DFT results

We ran r²SCAN on NiZnSb (No. 129) and found that its volumetric mass density is 8.21 g cm⁻³, its signed distance to the hull of all other phases (positive above) is 55 meV atom⁻¹, its cohesive energy per atom is 3.08 eV atom⁻¹ and its Fermi-level density of states is 0.35 per eV per atom.
We ran r²SCAN on K3NaSn2O6 (No. 12) and found that its V/N is 14 Å^3/atom.
We ran r²SCAN on Fe3Pt (No. 123) and found that its formation energy per atom is -0.2 eV atom⁻¹.
We ran r²SCAN+rVV10 on a (111)-oriented surface of In7Cl9 (No. 205) (remark: perhaps lowered by a distortion) and found that its specific surface energy is 0.2 J m⁻².